HISS predicts that a (100)-oriented film of CuGa₂AsTe₂ (thickness: approx. 10 Å, indexing: ordered cell, substitution: Sb for outermost As) has a calculated min. direct gap of 0.609 eV.
PET-OMat-S (machine-learned potential) gives Pd₂AgCu₃ (P4/mmm) a bulk elastic modulus of 135 GPa.
HSE06 gives the As_Sb defect in Hf₆GaSb₂ (P-62m) (site fraction 1/6) a mean density of states in a window of roughly ±0.4 eV centred on E_F of 0.281 states/eV per atom.
SevenNet-l3i5 (machine-learned potential) gives the V_Ni[0] defect in La₂NiN₂ (I4/mmm) (supercell size: 25 atoms, reference: pure elements) an E_form of 0.50 eV.
r²SCAN predicts that Sn₆SiGe₃ (R3m) has a mixing energy relative to Sn₃Ge₂ and Sn₃Si₂ in the R3m structure of -0.491 meV per atom.
optB88-vdW gives the Ba_Sr defect in SrAuSi (P-3m1) (site fraction 1/18) (remark: doubtful: it includes the strain energy of another functional's geometry) a substitutional energy of 0.20 eV.
HSE06 predicts that a neutral Pt interstitial in LaPt3Cu2 (P6/mmm) (36-atom cell) has a mean density of states in a window of roughly ±0.4 eV centred on E_F of 0.331 states/eV per atom.
r²SCAN predicts that BaAu₂SnSb (I-4m2) has an a of 4.785 Å, a cell length c of 11.74 Å, a density of 9.536 g/cc, an average distance from each atom to its closest neighbor of 2.973 Å and a shortest interatomic distance d_min of 2.750 Å.
HSE06 gives Ta₅W(010) (Cmmm) (13.8 Å thick film) (remark: doubtful: it includes the strain energy of another functional's geometry) a specific surface energy of 2.71 J m-2.
r2SCAN+rVV10 predicts that the Bi_Mn defect in thortveitite-type manganese pyrophosphate (site fraction 1/8) (remark: not the ground state) has a substitutional energy of 3.60 eV.
r²SCAN predicts that Pt₆ZnSb (P4/mmm) has an a of 3.964 Å and a cell length c of 7.960 Å.
PBEsol gives the (10-11) surface of SrMg2As2 (P-3m1) (16.9 Å film) a calculated bandgap of 1.34 eV.
r2SCAN+SOC predicts that In substituting for Si in Co2AlSi2 (P-3m1) (1 in 18) has a mean density of states in a window of roughly ±0.4 eV centred on E_F of 0.367 states/eV per atom.
PBEsol+D3(BJ) predicts that MgB2S4 (I4/m) (remark: doubtful: it includes the strain energy of another functional's geometry) has a ΔE_f of -0.76 eV atom⁻¹.
optPBE-vdW predicts that the V_I[0] defect in a sheet of copper(I) iodide (CuI) (supercell size: 36 atoms) has an E_vac − E_F of 5.13 eV.
PBEsol predicts that the Zr_Ga defect (site 1 of 3) in Ga₇Te₁₀ (R32) (site fraction 1/14) (remark: doubtful) has a total spin moment m_s of the cell of 0.496 μ_B and a largest single-site spin moment (m_max) of 0.178 μ_B.